Formula; Case; Functional; Result
complex of Rh(C2H5)Cl2 with Al(C2H5)2Cl formed when RhCl3 and Al(C2H5)3 exchange ligands in the gas phase; multiplicity: singlet; ωB97X-D3(BJ); "r_Rh–Al (extra reactant–reactant bond) 2.46 Å; MBO(Rh–Al) for the additional bond between reactants 1 and 2 0.34; r_Rh–C (extra reactant–reactant bond) 2.07 Å; MBO(Rh–C) for the additional bond between reactants 1 and 2 0.85; r_Cl–Al (extra reactant–reactant bond) 2.20 Å; MBO(Cl–Al) for the additional bond between reactants 1 and 2 0.75"
intermediate complex in the ligand exchange RhCl3 + Al(C2H5)3 → Rh(C2H5)Cl2 + Al(C2H5)2Cl in the gas phase; 2S+1 = 1, both reactant-side and product-side bonds present; ωB97X-D3(BJ); "r_Rh–Al (extra reactant–reactant bond) 2.33 Å; MBO(Rh–Al) for the additional bond between reactants 1 and 2 0.46; r_Rh–C (extra reactant–reactant bond) 2.27 Å; MBO(Rh–C) for the additional bond between reactants 1 and 2 0.52; sum of Hirshfeld charges on the atoms of the first reactant -0.35 e"